YZrNi₂P₂ [P6₃/mmc, hexagonal] by r²SCAN => ε_2^inter(0.5 eV) 4.3, ε_2^inter(0.75 eV) 21, ε_2^inter(1 eV) 27, ε_2^inter(1.25 eV) 19, ε_2^inter(1.5 eV) 12, ε_2^inter(2 eV) 13
Y₅CoRh₄ [P4/mmm, tetragonal] by r²SCAN => unscreened Drude plasma energy 3.63 eV, lowest principal unscreened plasma frequency 3.57 eV, energy of the lowest-lying plasmon 10.48 eV, −Re(ε)/Im(ε) at a wavelength of 633 nm 0.35, solar absorptance α_s (opaque) 42 %, visible transmittance T_vis at a film thickness of 10 nm 41 %
ZrS₂ [P6₃/mmc, hexagonal] by r2SCAN+rVV10 => distance between the nearest zirconium and sulfur atoms 2.56 Å
ZrBeGe [P6₃/mmc, hexagonal] by r²SCAN => real part of the dielectric function at 633 nm 3.3, imaginary permittivity ε″ at 633 nm 21
Zr₃ZnGa₃ [C2/m, monoclinic] by r²SCAN => absorption cross section per unit volume of a small sphere in water from 400 to 700 nm 15 μm²/μm³, absorption cross section per unit volume of a small sphere in water from 700 to 1350 nm 6.2 μm²/μm³
Y₅Ru₂In₂ [Cmce, orthorhombic] by r²SCAN => colour parameter L* 79, CIE a* 1, CIE 1976 b* coordinate 3, CIELAB chroma C* 4
K2MnBr4 [P21/m] by r2SCAN+U+rVV10 => principal EFG component V_zz at the Mn site 1.31 ×10²¹ V/m², η of the EFG at Mn 0.31, magnitude of e²qQ/h at the Mn site 10.5 MHz, highest pure quadrupole resonance frequency of manganese 3.09 MHz
Rb₂NiPt₂S₄ [Fmmm, orthorhombic] by r2SCAN+rVV10 => 4p orbital population per Rb atom (occupied states) 6.0, Rb 4p-band center vs. VBM (occupied states) -11.56 eV, 3d orbital population per Ni atom (occupied states) 8.7, Ni 3d-band center vs. VBM (occupied states) -1.55 eV, 5d orbital population per Pt atom (occupied states) 8.7, Pt 5d-band center vs. VBM (occupied states) -3.10 eV